1. α-cristobalite SiO2(101) with 4.9 single silanols per nm², band of the Hf-O stretch of OH bonded to Hf (one mode per cell) at the reacting site after the step Hf-O-H* + AlMe3 → Hf-O-AlMe2* + CH4 (earlier: HfCl4 binds at O-H and loses Cl as HCl, then H2O replaces the grafted group's Cl with OH, releasing HCl (three times)), 1.6 nm² cell: r2SCAN+rVV10 (remark: not checked against measurements; the product may have lower forms; less sure, as it couples to atoms that were held) infrared band strength per cell for out-of-plane polarisation 0.1 km/mol